Within MACE-MPA-0 (machine-learned potential), ScHf3C2Te2 [P3m1] is found to have a C44 of 95.19 GPa, a Hill-averaged Poisson ratio of 0.257, a polycrystalline longitudinal sound velocity of 5.034 km/s, a shear sound speed (polycrystalline) of 2.880 km/s and a Debye temperature from elastic wave velocities of 366.6 K.
Ta2Nb3Ti2 [R-3m, No. 166] was studied in AM05, where its volume per atom equals 17.3 Å^3/atom.
Within DFT-r2SCAN, Si2GeSn [P2/m, No. 10] is found to have a shortest bond length from Ge to its first coordination sphere of 2.421 angstrom and a longest Ge bond length in the first coordination shell of 2.561 angstrom.
Within vdW-DF-cx, Ti3Se [Cmcm, No. 63] is found to have a near-Fermi-level density of states (DOS, window half-width ≈ 0.2 eV) of 0.810 states/eV per atom.
Mg3MoN4 [Pmn21, No. 31] (biaxial ε∥ = -0.75%, (010) plane) was studied in DFT-HSE06 (remark: doubtful), where its orientationally averaged effective hole mass (harmonic average) equals 1.559 m₀.
Within DFT-r2SCAN, Ta6O [C2/m, No. 12] is found to have a volume per atom of 16.4 Å^3/atom.
Within DFT-HSE06, Cs2BaCd2Se4 [C2/m, No. 12] is found to have a computed direct gap Eg,dir of 2.467 eV.
Within r2SCAN+SOC, Mg2RhAl3 [R-3m, No. 166] (at a pressure of 10 GPa) is found to have a volume per atom of 15.3 Å^3/atom.
Within DFT-r2SCAN, RhCo3Ni2Ga6 [I4/mmm, No. 139] (biaxial ε∥ = +1.5%, (110) plane) is found to have an ε⊥ (normal to the (110) plane) of -1.805 %.
Within DFT-PBEsol, Cs5AuO2Te [P4/mmm, No. 123] (uniaxially strained by +1.5% along [001]) is found to have a photon energy at which the absorption coefficient reaches 10 μm⁻¹ of 2.570 eV, a reflectance R at λ = 589 nm of 16.30 %, a real part of the complex refractive index at 589 nm of 2.352, an absorption index k at 589 nm of 0.058, a real part of the complex refractive index at 193 nm of 1.572 and an absorption index k at 193 nm of 1.022.
Within r2SCAN+rVV10, Sn2STe [Amm2, No. 38] is found to have a photon energy at which the absorption coefficient reaches 10 μm⁻¹ of 0.853 eV, a reflectance R at λ = 589 nm of 55.30 %, a real part of the complex refractive index at 589 nm of 3.813, an absorption index k at 589 nm of 3.310, a real part of the complex refractive index at 193 nm of 0.972 and an absorption index k at 193 nm of 1.877.
Within MS2, RbScSSe [R3m, No. 160] is found to have an E_form of -1.82 eV/atom.